First-principles data

HSE06 run on rhombohedral BaTiO3 (R3m), Ir on Ba's site (remark: spin-orbit coupling matters here, and is left out; less sure for a partly filled d or f shell; a charge may not be stable; the host's gap is unsure) finished: (4+/3+) charge transition level above the VBM = 1.14 eV, (4+/3+) charge transition level below the CBM = 3.02 eV, (3+/2+) charge transition level above the VBM = 1.22 eV, (3+/2+) charge transition level below the CBM = 2.94 eV, (2+/+) charge transition level above the VBM = 1.27 eV, (2+/+) charge transition level below the CBM = 2.88 eV
rev-vdW-DF2 run on Hf(HCl)Cp(NH)Cl2 adsorbed on Hf/N-terminated HfN(100) (remark: an adsorbate's ring lies on the surface, and has nearly left its metal; some starts fell apart, so it may be short-lived) finished: net Bader charge of the adsorbate = -1.65 e, work function shift on adsorption at 1 adsorbate per 1.54 nm² = 0.19 eV, ω_max of the adsorbate (harmonic) = 3414 cm⁻¹
LAK on r²SCAN geometries run on indium zinc oxide (amorphous, 5 In per 1 Zn), In atom (bonded to 5 O; 2.69 Å from the defect) at interstitial H (charge +1; as a hydroxyl; nearest metals Zn at 2.3 Å, Zn at 2.3 Å, In at 2.5 Å, In at 2.6 Å and In at 2.7 Å) (remark: such values missed their lab check, which had only other elements; a learned potential made the glass) finished: ¹¹⁵In nuclear quadrupole coupling constant (C_Q) = -159 MHz
optB88-vdW//rev-vdW-DF2 run on RuCl2(CO)3 adsorbed on Ru/Si-terminated CsCl-type RuSi(110) precovered with 4.1 I per nm², 0.97 nm² cell (remark: the same calculation in rev-vdW-DF2 missed its lab check on clean surfaces; it binds differently on the clean surface) finished: ΔE_ads relative to the clean surface (positive = weaker adsorption) = 1.15 eV
HSE06 ΔSCF on r²SCAN geometries run on monoclinic ZrO2, Ga_Zr-La_Zr associate, charge -2, atom: O with 3 Zr at 2.03 to 2.13 Å, 2.9 Å from the defect (remark: such values missed their lab check) finished: O 1s binding energy shift with respect to the corresponding site in the pristine bulk = -1.12 eV, O 1s binding energy minus its site-averaged value in the defect-free lattice = -0.87 eV
PBEsol on r²SCAN geometries run on MoC (P-6m2, #187), Li impurity, rich limits from the elemental reference phases or the onset of spontaneous vacancy formation, neglecting secondary compound phases (remark: not checked against measurements) finished: equilibrium activation energy for diffusion by the interstitial mechanism, relative to its most stable site (Mo-rich limit) = 3.56 eV, equilibrium activation energy for diffusion by the interstitial mechanism, relative to its most stable site (C-rich limit) = 3.56 eV
r²SCAN with HSE06 band edges run on cubic SrTiO3 (Pm-3m), Li on Ti's site, in the growth that favours it most, with chemical potentials relative to the elements of -2.54 eV for Li and -8.87 eV for Ti (remark: not checked against measurements) finished: defect formation energy at the valence band maximum (q = +1) = 2.84 eV, defect formation energy at the valence band maximum (q = 0) = 3.42 eV, defect formation energy at the valence band maximum (q = -3) = 5.66 eV, defect formation energy E^f for a mid-gap Fermi level = 0.66 eV
HSE06 on r²SCAN geometries run on amorphous mixed oxide of indium, gallium and zinc in the atomic proportions 1:3:6, H atom (neighbours Zn at 1.62 Å (which has 3 O), Zn at 1.92 Å (4 O); nearest O at 2.50 and 2.64 Å) at an O vacancy with one H 2.4 Å away (charge 0; as H on metal; the missing O was bonded to 1 Ga and 2 Zn; the metals nearest to the vacant site are Zn at 1.6 Å, Ga at 1.8 Å, Ga at 2.7 Å, Zn at 2.9 Å and Zn at 3.4 Å) (remark: not checked against measurements; a learned potential made the glass; this form is never the stable one in HSE06) finished: one-third of the trace of the ¹H hyperfine tensor = 32.5 MHz, principal ¹H hyperfine coupling constant of least magnitude = 29.7 MHz, middle eigenvalue of the ¹H hyperfine matrix (ordered by magnitude) = 30.3 MHz, largest-magnitude principal value of the ¹H hyperfine tensor = 37.6 MHz
r²SCAN+rVV10 run on otherwise saturated H/Si(001)-(2×1) surface, reaction I* + H* → HI(g) (recombinative desorption) at neighbouring atoms of two dimers in one row (Si-I and Ge-H), cell area 2.36 nm² (remark: not checked against measurements) finished: ΔE_rxn (to separated products) = 2.97 eV
r²SCAN on HSE06 geometries run on GaN, B_Ga-Mn_Ga associate, charge -1, spin 5/2, about C1 symmetry, nucleus: Ga with 4 N at 1.91 to 1.96 Å, 3.25 Å from the atom with the most spin finished: ⁶⁹Ga nuclear quadrupole coupling eQV_zz/h = -11.9 MHz, spin density integrated over the atom's Voronoi cell = 0.010 electrons
RPBE ΔSCF on r²SCAN+rVV10 geometries run on bare Cu(111), C atom (bonded to 2 H, C and S; one of 2 alike) of intact adsorbed Et2S, coverage 1.14 per nm² (remark: not checked against measurements) finished: core-level C 1s binding-energy shift (relative to C bonded to 2 H, C and S in gaseous Et2S, after adding the adsorbate-free surface's work function) = -1.00 eV
PBEsol (partly with r²SCAN force constants) + T-matrix and Boltzmann transport run on 4H-SiC, point defect Pt_i, 4H polytype, neutral charge state, defect concentration 1 × 10²⁰ cm⁻³, directionally averaged (remark: the same calculation in r2SCAN missed its lab check; from a small supercell, whose images affect the defect strongly) finished: 200 K lattice thermal conductivity = 119 W/m·K, 400 K lattice thermal conductivity = 76.6 W/m·K, 600 K lattice thermal conductivity = 59.7 W/m·K
rev-vdW-DF2 run on α-cristobalite SiO2(101) with a single-silanol density of 4.9 nm⁻², band of the Hf-O stretch of OH bonded to Hf (mixed with the motion of the slab's own bonds; the higher in wavenumber of 2 such; one mode per cell) at the reacting site after the step Hf-O-H* + SiH(NMe2)3 → Hf-O-SiH(NMe2)2* + HNMe2 (earlier: HfCl4 binds at O-H and loses Cl as HCl, then H2O replaces the grafted group's Cl with OH, releasing HCl (three times)), 1.6 nm² surface cell (remark: not checked against measurements; the product may have lower forms; less sure, as it couples to atoms that were held) finished: IR band intensity per simulation cell (electric field along the surface normal) = 14 km/mol
LAK ΔSCF on r²SCAN geometries run on amorphous Ga-Zn oxide (Ga:Zn = 1:5), O atom (neighbours Zn at 1.94 Å (which has 4 O), Zn at 1.97 Å (4 O), Zn at 1.98 Å (4 O), Zn at 2.05 Å (3 O); 2.85 Å from the defect) at an O vacancy (charge 0; the missing O was bonded to 4 Zn; nearest metals Zn at 1.3 Å, Zn at 1.7 Å, Zn at 1.8 Å, Zn at 2.9 Å and Zn at 3.5 Å) (remark: not checked against measurements; a learned potential made the glass) finished: EB(O 1s) − ⟨EB(O 1s, defect-free film)⟩ = -0.45 eV
r²SCAN run on Sc-decorated Σ17 [001](530) symmetric tilt GB of bcc-Mo, substitutional solute on the Mo site, 3.46 atoms nm⁻² finished: minimum Sc-Mo distance = 2.80 Å, d_min(Sc-Sc) = 3.15 Å, Q_Bader of solute Sc = 1.42 e, expansion normal to the boundary relative to the clean boundary = 0.17 Å
HSE06 on r²SCAN geometries run on amorphous In-Ga oxide (In:Ga = 1:2), O atom (bonded to 1 In and 2 Ga at 1.84 to 2.16 Å) (the lower in coupling of 2 such), defect-free, quenched sample 5 (remark: such values missed their lab check; a learned potential made the glass) finished: ¹⁷O quadrupolar coupling constant C_Q = 4.03 MHz